Computed values

r²SCAN with HSE06's shift predicts that a-HfZrYOx (Hf:Zr:Y = 80:13:7) (remark: a learned potential made the glass) has a computed Tauc band gap of 5.403 eV and a n (λ = 633 nm) of 2.092.
r²SCAN with HSE06's shift gives a-Zr-Hf-O-N (cation ratio Zr:Hf = 72:28, N/(N+O) = 0.16) (remark: a learned potential made the glass) a computed Tauc band gap of 3.904 eV and a n (λ = 633 nm) of 2.288.
r²SCAN with HSE06's shift predicts that a-Si-Ba-O-N (cation ratio Si:Ba = 60:40, N/(N+O) = 0.2) (remark: a learned potential made the glass) has a computed Tauc band gap of 4.870 eV and a n (λ = 633 nm) of 1.741.
r²SCAN with HSE06's shift gives a-Hf0.53Sr0.3Sc0.17Ox (remark: a learned potential made the glass) a computed Tauc band gap of 5.530 eV and a n (λ = 633 nm) of 1.969.
r²SCAN with HSE06's shift predicts that a-Hf-Zr-O-N (cation ratio Hf:Zr = 91:9, N/(N+O) = 0.47) (remark: a learned potential made the glass) has a computed Tauc band gap of 3.377 eV and a n (λ = 633 nm) of 2.460.
r²SCAN with HSE06's shift gives a-Ge–As–S (9 at.% Ge, 19 at.% As and 72 at.% S) (remark: a learned potential made the glass; this method failed a lab check: Tauc gap, between like materials) a computed Tauc band gap of 2.409 eV.
r²SCAN with HSE06's shift predicts that a-As–Sb–Te (25 at.% As, 32 at.% Sb and 43 at.% Te) (remark: a learned potential made the glass; this method failed a lab check: Tauc gap, between like materials) has a computed Tauc band gap of 0.585 eV.
r²SCAN with HSE06's shift predicts that a-Ge–Te–Se–S (30 at.% Ge, 26 at.% Te, 16 at.% Se and 28 at.% S) (remark: a learned potential made the glass; this method failed a lab check: Tauc gap, between like materials) has a computed Tauc band gap of 1.174 eV.